[DFT-HSE06] L12 Tl₃Yb, (111) slab, film 8.2 angstroms in thickness: density of states within about 0.2 eV of the Fermi level = 0.515 states/eV per atom
[DFT-HSE06] GaInTe₂, isolated sheet: calculated widest gap near the Fermi level = 2.034 eV, calculated gap between filled and empty levels = 2.034 eV
[DFT-r2SCAN] Rh3IrGe4 in Pm, neutral Ir interstitial, 32-atom cell, from the pure elements: formation energy = 2.15 eV
[DFT-r2SCAN] γ-AlTi, Fe dopant on an Al site (Fe_Al), 1 of 16 replaced: lattice constant a = 2.808 Å, lattice constant c = 4.018 Å, mean distance from the doped site to its 12 nearest neighbours = 2.743 Å, change in volume per atom = -1.361 %
[DFT-HSE06] tetragonal CN₄Sc₅ in I4/m, no. 87, neutral N monovacancy (V_N), 30-atom simulation cell, with respect to the elemental phases (remark: doubtful: it includes the strain energy of another functional's geometry): formation energy = 0.82 eV
[DFT-PBEsol] triclinic Ca₉In₄N in P1̄, no. 2, neutral In monovacancy (V_In), 28-atom simulation cell, with respect to the elemental phases: formation energy = 1.38 eV
[DFT-PBEsol] hexagonal KLiS in P6₃/mmc, no. 194, (112̄0) slab, film 8.3 angstroms in thickness: ionization potential = 4.22 eV
[DFT-r2SCAN] BaSr2Fe2O6 in I4/mmm, (101) surface, 11.3 Å film (remark: not the ground state): work function = 3.05 eV